transition-state theory on r2SCAN+rVV10 gives the reaction Hf(NEtMe)4 → Hf(NEtMe)3* + NEtMe* (Hf(NEtMe)4 = tetrakis(ethylmethylamido)hafnium) at a full inhibitor layer of trimethoxy(propyl)silane (bound by Si(nPr)(OMe)3 → SiC5H13O2* + CH2O* + ½ H2; 2.0 per nm²) on bare W(110) slab (1.48 nm² surface unit cell, gas-phase pressure of 10 Pa) (remark: not checked against measurements; from a constrained structure, not a true saddle; the final products' energy is unknown; the inhibitors move aside, over an unknown barrier; with estimated vibrations) a base-10 logarithm of the per-site net rate in s⁻¹ at 150 °C, assuming no competing reactions of -45.6, a base-10 logarithm of the per-site net rate in s⁻¹ at 250 °C, assuming no competing reactions of -38.3 and a base-10 logarithm of the per-site net rate in s⁻¹ at 350 °C, assuming no competing reactions of -33.2.